crystal	theory	remark	result
largely disordered HfNi on amorphous ZrO2 with 4.5 O/nm² between them	r2SCAN with HSE06 band edges	a learned potential made the glass; doubtful	hole barrier 4.275 eV
crystalline Mo3YN4 on amorphous HfO2 with 7 O/nm² between them	r2SCAN with HSE06 band edges	a learned potential made the glass; doubtful	hole barrier 3.951 eV
largely disordered BaZr gate electrode on a-ZrO2	r2SCAN with HSE06 band edges	a learned potential made the glass; doubtful	hole barrier 4.388 eV
crystalline TaZrC2 gate electrode on a-Al2O3, interfacial oxygen 7 nm⁻²	r2SCAN with HSE06 band edges	a learned potential made the glass; doubtful	hole barrier 3.771 eV
largely disordered CrHf on amorphous HfO2 with 4.5 O/nm² between them	r2SCAN with HSE06 band edges	a learned potential made the glass; doubtful	hole barrier 4.42 eV
a-Si0.8Ta0.2O2.1/4H-SiC insulator-semiconductor interface	r2SCAN with hybrid band edges	a learned potential made the glass	hole barrier 3.186 eV
ruthenium (10-10) (P6_3/mmc) on Bi2GeO5 (110) (Cmc2_1)	r2SCAN+rVV10 with HSE06 band edges	this method failed a lab check: a barrier's change between two metals on one substrate	hole barrier 2.62 eV
crystalline Mo3Ta gate electrode on a-Al2O3	r2SCAN with HSE06 band edges	a learned potential made the glass; doubtful	hole barrier 4.093 eV
Ti3Nb gate electrode on a-ZrO2	r2SCAN with HSE06 band edges	a learned potential made the glass; doubtful	hole barrier 4.122 eV
BeSr on amorphous ZrO2	r2SCAN with HSE06 band edges	a learned potential made the glass; doubtful	hole barrier 4.389 eV
single-layer bismuth oxyiodide in contact with ruthenium (11-20)	r2SCAN+rVV10 with HSE06 band edges	this method failed a lab check: a barrier's change between two contacts, against spectra	hole barrier 2.575 eV
crystalline NbAlC2 gate electrode on a-ZrO2, interfacial oxygen 7 nm⁻²	r2SCAN with HSE06 band edges	a learned potential made the glass; doubtful	hole barrier 3.835 eV
amorphous Sc0.9Ca0.1O1.45 on GaN	r2SCAN with hybrid band edges	a learned potential made the glass	hole barrier 0.953 eV
a-Al2O3/gallium phosphide (100) insulator-semiconductor interface	r2SCAN with hybrid band edges	a learned potential made the glass; this method failed its lab check	hole barrier 3.39 eV; photoemission threshold 3.72 eV
a-Pr0.7Al0.3O1.5/4H-SiC insulator-semiconductor interface	r2SCAN with hybrid band edges	a learned potential made the glass; 4f levels left out	hole barrier 1.869 eV
largely disordered Ni3Zr on amorphous HfO2 with 2 O/nm² between them	r2SCAN with HSE06 band edges	a learned potential made the glass; doubtful	hole barrier 4.008 eV
a-Sc0.9Lu0.1O1.5/gallium nitride insulator-semiconductor interface	r2SCAN with hybrid band edges	a learned potential made the glass	hole barrier 0.919 eV
Co3Zr on amorphous HfSiO4	r2SCAN with HSE06 band edges	a learned potential made the glass; doubtful	hole barrier 4.711 eV
crystalline MoRu gate electrode on a-HfO2, interfacial oxygen 4.5 nm⁻²	r2SCAN with HSE06 band edges	a learned potential made the glass; doubtful	hole barrier 3.433 eV
In3Tc gate electrode on a-HfO2	r2SCAN with HSE06 band edges	a learned potential made the glass; doubtful	hole barrier 3.996 eV
a-Si0.8Ge0.2O1.71N0.19/4H-SiC insulator-semiconductor interface	r2SCAN with hybrid band edges	a learned potential made the glass	hole barrier 2.531 eV
crystalline HfN on amorphous ZrO2 with 7 O/nm² between them	r2SCAN with HSE06 band edges	a learned potential made the glass; doubtful	hole barrier 3.809 eV
crystalline IrRu gate electrode on a-Al2O3, interfacial oxygen 2 nm⁻²	r2SCAN with HSE06 band edges	a learned potential made the glass; doubtful	hole barrier 3.131 eV
crystalline HfMo gate electrode on a-HfSiO4, interfacial oxygen 7 nm⁻²	r2SCAN with HSE06 band edges	a learned potential made the glass; doubtful	hole barrier 4.622 eV
a-Sc0.9B0.1O1.5/gallium nitride insulator-semiconductor interface	r2SCAN with hybrid band edges	a learned potential made the glass	hole barrier 1.203 eV
Re3Fe gate electrode on a-SiO2	r2SCAN with HSE06 band edges	a learned potential made the glass; doubtful	hole barrier 4.871 eV
crystalline Zr3HfN4 gate electrode on a-Al2O3, interfacial oxygen 7 nm⁻²	r2SCAN with HSE06 band edges	a learned potential made the glass; doubtful	hole barrier 3.58 eV
crystalline Mo3Nb gate electrode on a-HfO2, interfacial oxygen 7 nm⁻²	r2SCAN with HSE06 band edges	a learned potential made the glass; doubtful	hole barrier 3.534 eV
a-Zr0.6La0.4O1.8/gallium nitride insulator-semiconductor interface	r2SCAN with hybrid band edges	a learned potential made the glass	hole barrier 0.865 eV
a-BaMgO2/gallium nitride insulator-semiconductor interface	r2SCAN with hybrid band edges	a learned potential made the glass	hole barrier 0.195 eV
InRu gate electrode on a-HfSiO4	r2SCAN with HSE06 band edges	a learned potential made the glass; doubtful	hole barrier 4.611 eV
largely disordered Hf3Rh gate electrode on a-ZrO2, interfacial oxygen 7 nm⁻²	r2SCAN with HSE06 band edges	a learned potential made the glass; doubtful	hole barrier 4.374 eV